DFT results

SnSi5N8 (space group Pm) was studied in DFT-LDA, where its volume equals 11.2 Å³/atom.